Simulation summary

Q: What does r2SCAN+rVV10 give for Bi2 Mg1 Ni2 Zr1 in No. 122?
A: The density is 9.10 g cm⁻³ and the cohesive energy is 4.20 eV atom⁻¹.

Task: estimate the DFT (r2SCAN) result for C2 N1 Ti2 W1 in No. 164.
Answer: density 8.81 g cm⁻³, energy relative to the most stable decomposition products 80 meV/atom, cohesive energy 7.20 eV atom⁻¹ and total DOS at the Fermi energy 0.37 per eV per atom

Task: estimate the DFT (PBE) result for PdCl2 in Pnnm.
Answer: density 3.04 g cm⁻³, energy relative to the most stable decomposition products 26 meV/atom and cohesive energy 2.70 eV atom⁻¹
As measured, PdCl2 (phase not stated) has a cohesive energy of 2.83 eV per atom (heats of formation). As measured, PdCl2 (rhombic, Pnnm) has a density of 4 g/cm³.

Task: estimate the DFT (r2SCAN) result for K2CdO2 in Pbcn.
Answer: density 3.88 g cm⁻³, energy relative to the most stable decomposition products -22 meV/atom and cohesive energy 2.99 eV atom⁻¹

Q: What does r2SCAN+rVV10 give for Cs1 P2 Pt4 Sc1 in No. 123?
A: The density is 9.74 g cm⁻³, the energy relative to the most stable decomposition products is 343 meV/atom, the cohesive energy is 5.17 eV atom⁻¹ and the total DOS at the Fermi energy is 0.68 per eV per atom.

Task: estimate the r2SCAN+rVV10 result for C1 Li2 N5 Na1 in No. 2.
Answer: density 1.85 g cm⁻³ and cohesive energy 4.48 eV atom⁻¹

Task: estimate the r2SCAN+rVV10 result for Nd3HfSb5 in P63/mcm.
Answer: density 8.28 g cm⁻³, energy relative to the most stable decomposition products 20 meV/atom and total DOS at the Fermi energy 0.37 per eV per atom

Task: estimate the r2SCAN+rVV10 result for SnF3 in R-3.
Answer: density 4.62 g cm⁻³, energy relative to the most stable decomposition products 37 meV/atom and cohesive energy 4.14 eV atom⁻¹